Calculations on an O atom (bonded to 2 In and 1 Ga; 3.77 Å from the defect) at an O vacancy (charge 0; the missing O was bonded to 1 In, 1 Ga and 1 Zn; nearest metals In at 1.4 Å, Ga at 1.4 Å, Zn at 2.6 Å, Zn at 3.4 Å and Zn at 3.5 Å) in InGaZnO₄ in a low-density amorphous state at 5.24 g/cm³ with r²SCAN (remark: not checked against measurements; a learned potential made the glass; with the core hole its sign may differ) yield an O 1s XPS binding energy shift (initial-state approximation) referenced to the mean of all O sites in the defect-free film of -0.04 eV and an O 1s binding energy shift without final-state effects, relative to the same atom in the absence of the defect of 0.01 eV.